DFT results

Calculations on the (100) surface of CaAl4 (space group I4/mmm) (8.6 Å film) with HISS (remark: doubtful: it includes the strain energy of another functional's geometry) yield an E_surf of 0.88 J m⁻².